Simulation summary

Compound, Symmetry, Method, Result
Mg2Ga7, P-31m, DFT-r2SCAN, width of hyperbolic range 0.00 eV; mean interband ε2 from 800 to 2500 nm 65
La3FeAg, C2/m, DFT-r2SCAN, magnetic moment 0.46 μB per atom
Pd3GeBi2, Cmc21, DFT-r2SCAN, "electrons per atom (filled shells, Pd 4d) 9.3; band centre from the Fermi level (filled shells, Pd 4d) -3.45 eV; electrons per atom (filled shells, Ge 4s) 1.5; band centre from the Fermi level (filled shells, Ge 4s) -8.99 eV; electrons per atom (filled shells, Ge 4p) 2.7; band centre from the Fermi level (filled shells, Ge 4p) -3.81 eV"
Ba6Au2NS, P21/c, r²SCAN+rVV10, states at the Fermi level per eV per atom of its element (Ba 5d) 0.80; states at the Fermi level per eV per atom of its element (Au 5d) 0.036; states at the Fermi level per eV per atom of its element (N 2p) 0.18; states at the Fermi level per eV per atom of its element (S 3p) 0.086
Sc2Ti2O5Se2, I4/mmm, DFT-r2SCAN, calculated gap slope with log volume 0.95 eV; calculated least direct gap slope with log volume 0.95 eV
Ca5Ag2Sb, I4/mcm, DFT-r2SCAN, magnetic moment 0.06 μB per atom
Au2Al, Pnma, DFT-r2SCAN, mean Bader charge (Au) -0.99 e; mean Bader charge (Al) 1.98 e
SrAg2F6, Cmcm, DFT-r2SCAN, calculated least direct gap 1.25 eV
Pd2InGa5, Immm, DFT-r2SCAN, calculated band gap 0.00 eV
Sr5Pt2Ag, I4/mcm, DFT-r2SCAN, states at the Fermi level per eV per atom of its element (Sr 4d) 0.58; states at the Fermi level per eV per atom of its element (Pt 5d) 0.13; states at the Fermi level per eV per atom of its element (Ag 4d) 0.026
RbCrSnS4, Pm, r²SCAN+rVV10, distance to the next valence band of its spin 0.00 eV
C17H17ClIN3O, Cc, r²SCAN+rVV10, electron mass (at 4° from c) 27 m_e
Ce4NpO10, I4/mmm, DFT-r2SCAN, effective density of valence states at 300 K 1.6e+20 per cm³; distance to the next valence band of its spin 0.19 eV; distance to the valence top of the other spin 1.96 eV
K4OsO4, I4/m, r²SCAN shifted to the HSE06 gap, refractive index at 589 nm (across c) 2.02; refractive index at 589 nm (along c) 1.82
Ce2Br3Cl2, C2/m, r²SCAN+U, volume 30.6 Å³ per atom
K2CuHCl6, P21/c, DFT-HSE06, calculated band gap 1.96 eV
Li3NbO4, Pmn21, DFT-r2SCAN, shear modulus 30.6 GPa; Young's modulus 79.0 GPa; Poisson ratio 0.29; density 3.31 g/cm³; hydrostatic bulk modulus 59.9 GPa; universal anisotropy index 1.0
Ba2SrMgO, P4/mmm, r²SCAN+rVV10, "electrons per atom (filled shells, Ba 5p) 5.9; band centre from the Fermi level (filled shells, Ba 5p) -14.07 eV; electrons per atom (filled shells, O 2p) 5.4; band centre from the Fermi level (filled shells, O 2p) -3.67 eV"
Sr4PdPt, P4/mmm, DFT-r2SCAN, plasma frequency 1.69 eV; rms Fermi velocity 5.05 ×10⁵ m/s; resistivity times mean free path 89.7 ×10⁻¹⁶ Ω m²; lowest plasma frequency 1.64 eV; highest plasma frequency 1.72 eV; resistivity times mean free path along best axis 87.9 ×10⁻¹⁶ Ω m²
YMn6As4, P-6m2, DFT-r2SCAN, formation energy -0.57 eV per atom
BaCuAl2, R3m, DFT-r2SCAN, field gradient Vzz (Ba) -11.6 ×10²¹ V/m²; field gradient's asymmetry (Ba) 0.00; quadrupole coupling size (Ba) 66.2 MHz; highest NQR line (Ba) 33.1 MHz; field gradient Vzz (Cu) 2.93 ×10²¹ V/m²; field gradient's asymmetry (Cu) 0.00
Cu2ZrTeSeS, C2/m, r²SCAN shifted to the HSE06 gap, refractive index at long wavelengths 3.24; electronic permittivity 10.5; refractive index at 589 nm 3.48; birefringence at long wavelengths 0.479; birefringence at 589 nm 0.516; onset of direct absorption at 1 per μm 1.00 eV
Sr3Nb5O15, P4/mbm, DFT-r2SCAN, resistivity times mean free path along worst axis 122 ×10⁻¹⁶ Ω m²
FeScO3, P63cm, r²SCAN+U, hole mass (in the ab plane) 4.8 m_e; hole mass (along c) 1.8 m_e
C14H10CdN12S2, C2/c, r²SCAN+rVV10, energy above hull 268 meV/atom; cohesive energy 4.96 eV/atom; density 1.88 g/cm³
TiCu4ZnIn2, P4/mmm, DFT-r2SCAN, shear modulus 41.2 GPa; Young's modulus 111 GPa; Poisson ratio 0.34; density 8.35 g/cm³; hydrostatic bulk modulus 119 GPa; universal anisotropy index 2.1
CaMg9Ag3, C2/m, DFT-r2SCAN, elastic constant (C11) 88.3 GPa; elastic constant (C12) 28.8 GPa; elastic constant (C13) 31.4 GPa; elastic constant (C22) 71.1 GPa; elastic constant (C23) 39.8 GPa; elastic constant (C33) 72.9 GPa
Ca3GaGe3, Imm2, DFT-r2SCAN, reflectance (450 nm) 46 %; reflectance (550 nm) 38 %; reflectance (633 nm) 32 %; reflectance (650 nm) 32 %
LaAu3Al2, Cmmm, DFT-r2SCAN, formation energy -0.71 eV per atom
PdAu2Zn7, P3m1, DFT-r2SCAN, "electrons per atom (filled shells, Pd 4d) 9.6; band centre from the Fermi level (filled shells, Pd 4d) -3.37 eV; electrons per atom (filled shells, Au 5d) 9.8; band centre from the Fermi level (filled shells, Au 5d) -5.08 eV; electrons per atom (filled shells, Zn 3d) 10; band centre from the Fermi level (filled shells, Zn 3d) -7.67 eV"
Ba2Zn2As2O, C2/m, DFT-r2SCAN, bulk over shear modulus 1.70; longitudinal sound speed 4.11 km/s; transverse sound speed 2.36 km/s; mean sound speed 2.62 km/s; Debye temperature 275 K; minimum lattice thermal conductivity 0.61 W/(m K)
MoPt2Si3, Pmc21, DFT-r2SCAN, "electrons per atom (filled shells, Mo 4d) 5.6; band centre from the Fermi level (filled shells, Mo 4d) -3.06 eV; electrons per atom (filled shells, Pt 5d) 8.9; band centre from the Fermi level (filled shells, Pt 5d) -4.75 eV; electrons per atom (filled shells, Si 3p) 2.7; band centre from the Fermi level (filled shells, Si 3p) -4.68 eV"